Simulation summary

rhombohedral Ga2Al5P4Sb3 [R3m, no. 160] / SevenNet-l3i5 (machine-learned potential) / volume: 24.4 Å³/atom
orthorhombic ordered Ba0.5Sr0.5CuSb [Imm2, no. 44] / rev-vdW-DF2 (remark: doubtful: it includes the strain energy of another functional's geometry) / formation energy: -0.68 eV/atom
rhombohedral Gd3Sc3TeO12 [R3, no. 146] / PBEsol+SOC / magnetic moment: 1.10 μB/atom
monoclinic Cu2HgSnS3Te [Cm, no. 8] / HSE06 / highest zone-centre vibration of the computed cell: 337.4 cm⁻¹
tetragonal ordered Ga0.5Al0.5Bi [I-42d, no. 122] / r2SCAN / lattice constant a: 6.362 Å / lattice constant c: 12.73 Å / density: 6.637 g/cm³ / mean distance to the nearest neighbour: 2.752 Å / mean distance from Bi to its 4 nearest neighbours: 2.755 Å
MgHfIrTl [F-43m], on the lattice of MgHfIrAl / PBEsol (remark: doubtful) / mean electronic relative permittivity: 18.87 / long-wavelength refractive index (mean over directions): 4.344
hexagonal ordered KCd0.5Zn0.5P [P-6m2, no. 187] / r2SCAN / electron effective mass: 0.11 m_e
CuPb2As3 [Cc], +3% biaxial strain in the (010) plane, other dimensions held / HISS+SOC / density of states within about 0.4 eV of the Fermi level: 0.126 states/eV per atom
orthorhombic ordered CdS0.25Se0.75 [Pmn21, no. 31], at a pressure of 3 GPa / PBEsol / computed band gap: 0.76 eV
wolframite-type NiWO4, +3% (100) biaxial strain, out-of-plane dimension fixed / HSE06 (remark: not the ground state) / mean distance to the nearest neighbour: 1.886 Å / shortest distance from W to its first shell of neighbours: 1.796 Å / longest distance from W to its first shell of neighbours: 2.154 Å
SnFe3Ge2 [P6/mmm], -1.5% uniaxial strain along [11-20] / PBEsol / volume: 14.5 Å³/atom
h-MgO [P63/mmc], at 4 GPa / PET-OMat-S (machine-learned potential) / mean lattice thermal conductivity at 300 K: 79.27 W/(m K) / lattice thermal conductivity across the c axis at 300 K: 56.76 W/(m K) / lattice thermal conductivity along the c axis at 300 K: 124.3 W/(m K) / mean lattice thermal conductivity at 300 K with a single isotope of each element: 85.75 W/(m K) [experiment: MgO (Fm-3m) at ambient pressure: thermal conductivity 37.7 W/(m K) (298 K), thermal conductivity 42 W/(m K) (298 K), thermal conductivity 36 W/(m K) (filler material)]